DFT results

α-cristobalite SiO2(101) with 4.9 single silanols per nm², reaction O-Mg(C5H5)* + H2O + H2O → O-Mg(OH)* + CpH + H2O (co-reactant's ligand exchange; following O-H* + MgCp2 → O-Mg(C5H5)* + CpH; the grafted Mg is bonded to one O and one OH of the surface), 1.63 nm² cell by transition-state theory on rev-vdW-DF2//r²SCAN+rVV10 (remark: r2SCAN+rVV10 missed its lab check on barriers; the products lie above the transition state) → log10 of the rate constant of crossing the barrier in s⁻¹ (from the adsorbed state, 100 °C) 0.2, log10 of the rate constant of crossing the barrier in s⁻¹ (from the adsorbed state, 200 °C) 2.7, log10 of the rate constant of crossing the barrier in s⁻¹ (from the adsorbed state, 300 °C) 4.4, log10 of the rate constant of crossing the barrier in s⁻¹ (from the adsorbed state, 400 °C) 5.5
bare, unpassivated (001) surface of the C54 polymorph of TiSi2, N atom (bonded to 3 F, and to Ti of the surface) of intact adsorbed NF3, coverage 0.64 per nm² by PBEsol ΔSCF on r²SCAN+rVV10 geometries (remark: not checked against measurements; the thin slab distorts; the surface is metastable, as it has a lower form; at best metastable, as a reacted form is lower) → core-level N 1s binding-energy shift (relative to N bonded to 3 F in gaseous NF3, after adding the adsorbate-free surface's work function) -5.32 eV
a-InGaZnO (In:Ga:Zn = 4:2:3), In atom (neighbours O at 2.01, 2.08 and 2.08 Å; H at 1.83 Å; nearest metal Ga at 3.17 Å; 1.83 Å from the defect) at an O vacancy holding one H (charge -1; as H on metal; the missing O was bonded to 2 In and 2 Zn; nearest metals In at 2.1 Å, Zn at 2.2 Å, Zn at 2.3 Å, In at 2.4 Å and In at 2.8 Å) by LAK on r²SCAN geometries (remark: such values missed their lab check, which had only other elements; a learned potential made the glass; it may ionize in a larger cell; metals trap two of the electrons, and in HSE06 such forms are almost never as stable as charge +1; the sign means little, as η is near 1) → quadrupole coupling C_Q of ¹¹⁵In -150 MHz, field-gradient asymmetry η 0.88
interstitial H in amorphous In-Ga-O with an In/Ga atomic ratio of 3/1, 180-atom sample no. 8 by HSE06 (relaxed in HSE06) (remark: a learned potential made the glass; not checked against measurements; the RPA puts such levels lower in energy) → transition level below conduction band (+1/-1, between each charge's most stable site, counting only the hydride at -1) -1.40 eV, transition level below conduction band (+1/-1, between each charge's most stable site) -0.77 eV